DFT results

| Compound | System | Method | Remark | IR intensity per cell from the dynamic dipole normal to the surface [km/mol] |
|---|---|---|---|---|
| SiO₂(101) (α-cristobalite, 4.9 single silanols/nm²) | band of the rock of CH3 bonded to N (the highest in wavenumber of 3 such; 3 modes per cell) at the reacting site after the step O-H* + Mo(NMe2)4 → O-Mo(NMe2)3* + HNMe2, computational cell 1.6 nm² in area | PBEsol | not checked against measurements; the product may have lower forms | 4.4 |